Hg0.0625Mg0.9375S0.625Te0.375/Al0.1875In0.8125As heterojunction grown on InP(110) | HSE06 with spin–orbit coupling | barrier height for holes going from the first layer to the second layer: -0.926 eV | calculated band gap of the first layer: 2.583 eV | calculated band gap of the second layer: 0.773 eV